Y6Co4NiPd (I4/mmm) (+2.4% uniaxial strain along [100]) was studied in PET-OMat-S (machine-learned potential), where its E_strained − E_unstrained equals 3.075 meV/atom and its stress along the uniaxial loading direction (positive for tension) equals 2.117 GPa.
Within r2SCAN, L12 TiIr3 (#221) (+1% (111) biaxial strain) is found to have a lowest ω_opt(Γ) (< 0 if imaginary) of 122.3 cm^-1.
CsCoS2 (#71) (uniaxial [001] strain of -3.6%) was studied in PBEsol, where its volume equals 25.2 Å³/atom.
Within r2SCAN, Y2RuMg (#123) is found to have a crystal density of 5.196 g cm⁻³, an average nearest-neighbor distance of 3.058 Å, an a of 3.438 Å, a unit-cell parameter c of 8.197 Å and an average of the 14 shortest interatomic distances from the Mg site of 3.545 Å.